DFT results

Crystal & Case & Method & Remark & Result \\
\hline
tetragonal SrTiO3(001) (SrO termination), clean at the outset, carrying 9.9 adsorbed HBr per nm² & reaction HBr(g) → HBr(surface, split or whole), cell area 1.21 nm² & HSE06//r2SCAN+rVV10 & not checked against measurements; a lower structure may exist; a rebuilt layer, which a real surface needn't reach & average reaction energy from zero to this coverage -1.70 eV; average reaction energy from 7.4 per nm² to this coverage -1.15 eV \\
Si(100)-(2×1) passivated with one Br per dimer atom, in which 0.8 Br/nm² have been swapped for F & reaction Br(surface) + HF(g) → F(surface) + HBr(g), cell area 1.18 nm² & rev-vdW-DF2//r2SCAN+rVV10 & r2SCAN+rVV10 missed its lab check on metals & average reaction energy from zero to this coverage -0.14 eV \\